DFT results

Calculations on Sr2GeS4 [P21/m, no. 11] with r2SCAN yield a net magnetization of 0.00 Bohr magnetons per atom.
With r2SCAN, we obtain for ZnCa [Cmcm, no. 63] an incompressibility of 35 GPa.
With r2SCAN, we obtain for CaK2I4 [Pbam, no. 55] a shear modulus of elasticity of 6 GPa and a Young's modulus of elasticity of 16 GPa.
Calculations on NaLa(CO3)2 [Pmc21] with r2SCAN+rVV10 yield a calculated bandgap of 4.42 eV.